Calculated properties

hybrid DFT (HSE06) gives an In-site vacancy in AgInW2O8 (silver indium tungsten oxide) (P2/c) a (1+/0) level relative to the valence band maximum of 0.07 eV, a (1+/0) level's depth below the conduction band minimum of 3.45 eV, a (0/2-) level relative to the valence band maximum of 0.74 eV, a (0/2-) level's depth below the conduction band minimum of 2.78 eV, a (2-/3-) level relative to the valence band maximum of 0.90 eV and a (2-/3-) level's depth below the conduction band minimum of 2.62 eV.
hybrid DFT (HSE06) gives C on Si's site next to interstitial Na in alpha-quartz SiO2 (P3221) (remark: the host may rearrange around C_Si–Na_i(-1); C_Si–Na_i can rearrange into a lower defect) a (0/1-) level relative to the valence band maximum of 6.10 eV and a (0/1-) level's depth below the conduction band minimum of 1.68 eV.
r2SCAN with HSE06 band edges predicts that Mg on Y's site in YWN3 (P21/m) has a (3+/1-) level relative to the valence band maximum of 0.59 eV and a (3+/1-) level's depth below the conduction band minimum of 1.80 eV.
DD-RSH-CAM gives O-site C in tetragonal barium dioxide (I4/mmm) (remark: further charges may be stable) a (1+/0) level relative to the valence band maximum of 2.37 eV, a (1+/0) level's depth below the conduction band minimum of 3.28 eV, a (0/1-) level relative to the valence band maximum of 5.26 eV and a (0/1-) level's depth below the conduction band minimum of 0.39 eV.
hybrid DFT (HSE06) gives Sb-site C in RuTaSb (F-43m) a (3+/1+) level relative to the valence band maximum of 0.27 eV, a (3+/1+) level's depth below the conduction band minimum of 1.02 eV, a (1+/0) level relative to the valence band maximum of 0.43 eV, a (1+/0) level's depth below the conduction band minimum of 0.87 eV, a (0/1-) level relative to the valence band maximum of 0.57 eV and a (0/1-) level's depth below the conduction band minimum of 0.73 eV.
DD-RSH-CAM predicts that an O-on-Sn antisite defect in antiperovskite SnCa3O (remark: further charges may be stable) has a (1+/0) level relative to the valence band maximum of 0.19 eV and a (1+/0) level's depth below the conduction band minimum of 0.00 eV.
hybrid DFT (HSE06) gives a Te-site vacancy in HgAg2SiTe3Se (Cm) (2a position with (x, y, z) = (0.32, 0, 0.79)) (remark: further charges may be stable) a (2+/0) level relative to the valence band maximum of 0.29 eV and a (2+/0) level's depth below the conduction band minimum of 0.64 eV.
hybrid DFT (HSE06) predicts that In-site Mg in In2AgPSe2 (I-4m2) has a (0/1-) level relative to the valence band maximum of 0.06 eV and a (0/1-) level's depth below the conduction band minimum of 0.80 eV.
PBE0 predicts that In-site Zn neighboring F at an interstitial site in cubic indium sesquioxide (remark: Zn_In–F_i(0) can rearrange into a lower defect; the host may rearrange around Zn_In–F_i(0); Zn_In–F_i can rearrange into a lower defect) has a (0/1-) level relative to the valence band maximum of 1.29 eV.
r2SCAN+rVV10 with HSE06 band edges gives interstitial S in Cd2SeS (P3m1) a (1+/0) level relative to the valence band maximum of 0.26 eV and a (1+/0) level's depth below the conduction band minimum of 1.47 eV.
r2SCAN with HSE06 band edges gives Sr-site Tb in Ba6SrZrB6O18 (R-3) (remark: further charges may be stable; 4f levels left out) a (1+/0) level relative to the valence band maximum of 4.50 eV and a (1+/0) level's depth below the conduction band minimum of 1.38 eV.
r2SCAN with HSE06 band edges gives a S-on-Cd antisite defect in BeCdS2 (Pna21) a (1-/2-) level relative to the valence band maximum of 2.21 eV and a (1-/2-) level's depth below the conduction band minimum of 1.39 eV.
r2SCAN with HSE06 band edges gives Ga vacancy in Ca5Ga6O14 (Cmc21) (site 8b at 0.24 0.1 0.27) a (3+/2+) level relative to the valence band maximum of 0.20 eV, a (3+/2+) level's depth below the conduction band minimum of 4.70 eV, a (2+/1+) level relative to the valence band maximum of 1.15 eV, a (2+/1+) level's depth below the conduction band minimum of 3.76 eV, a (1+/0) level relative to the valence band maximum of 1.31 eV and a (1+/0) level's depth below the conduction band minimum of 3.59 eV.
DFT (r2SCAN) gives Si-site Al neighboring Si-site vanadium in 4H-carborundum a (0/1-) level relative to the valence band maximum of 1.45 eV and a (1-/2-) level relative to the valence band maximum of 2.36 eV.
hybrid DFT (HSE06) predicts that Nb on W's site in Cu2WO4 (P-1) (site 2i at 0.35 0.64 0.77) (remark: further charges may be stable) has a (0/1-) level relative to the valence band maximum of 0.75 eV and a (0/1-) level's depth below the conduction band minimum of 1.59 eV.
r2SCAN+rVV10 with HSE06 band edges predicts that a Bi-on-I antisite defect in BiSr4I5 (C2/m) (2c lattice site at (0, 0, 0.5) in reduced coordinates) has a (1+/0) level relative to the valence band maximum of 0.06 eV, a (1+/0) level's depth below the conduction band minimum of 1.92 eV, a (0/1-) level relative to the valence band maximum of 0.61 eV, a (0/1-) level's depth below the conduction band minimum of 1.38 eV, a (1-/2-) level relative to the valence band maximum of 1.62 eV and a (1-/2-) level's depth below the conduction band minimum of 0.36 eV.
r2SCAN with HSE06 band edges gives H at an interstitial site in ZnP4 (zinc tetraphosphide) (P41212) a (1+/1-) level relative to the valence band maximum of 1.10 eV and a (1+/1-) level's depth below the conduction band minimum of 0.46 eV.
r2SCAN with HSE06 band edges predicts that Ca-site Li in Sc2CaS4 (Pnma) (remark: further charges may be stable) has a (0/1-) level relative to the valence band maximum of 0.04 eV and a (0/1-) level's depth below the conduction band minimum of 2.23 eV.
r2SCAN+rVV10 with HSE06 band edges predicts that Al-site Si in Al4InSb5 (Imm2) (4d site at (0, 0.4, 1.0)) has a (1+/0) level relative to the valence band maximum of 1.29 eV, a (1+/0) level's depth below the conduction band minimum of 0.31 eV, a (0/1-) level relative to the valence band maximum of 1.30 eV and a (0/1-) level's depth below the conduction band minimum of 0.30 eV.
hybrid DFT (HSE06) predicts that Si-site P in HT-clinoenstatite magnesium metasilicate has a (1+/1-) level relative to the valence band maximum of 5.06 eV and a (1+/1-) level's depth below the conduction band minimum of 1.52 eV.
r2SCAN with HSE06 band edges gives interstitial Cu in SrCuAs (P63/mmc) a (1+/1-) level relative to the valence band maximum of 0.26 eV and a (1+/1-) level's depth below the conduction band minimum of 0.27 eV.
r2SCAN with HSE06 band edges predicts that an O self-interstitial in AlTlSiO4 (Pnma) has a (2+/1+) level relative to the valence band maximum of 1.03 eV, a (2+/1+) level's depth below the conduction band minimum of 3.80 eV, a (1+/0) level relative to the valence band maximum of 1.05 eV, a (1+/0) level's depth below the conduction band minimum of 3.77 eV, a (0/1-) level relative to the valence band maximum of 2.44 eV and a (0/1-) level's depth below the conduction band minimum of 2.38 eV.
r2SCAN+rVV10 with HSE06 band edges predicts that a Cd self-interstitial in BeCdTe2 (I-42d) has a (2+/1+) level relative to the valence band maximum of 1.03 eV, a (2+/1+) level's depth below the conduction band minimum of 1.70 eV, a (1+/0) level relative to the valence band maximum of 1.58 eV, a (1+/0) level's depth below the conduction band minimum of 1.16 eV, a (0/2-) level relative to the valence band maximum of 2.38 eV and a (0/2-) level's depth below the conduction band minimum of 0.35 eV.
hybrid DFT (HSE06) predicts that Ga on Zn's site next to N on O's site in InGaZnO4 (P2/m) (an ordered alloy) has a (1+/0) level relative to the valence band maximum of 1.38 eV and a (1+/0) level's depth below the conduction band minimum of 1.61 eV.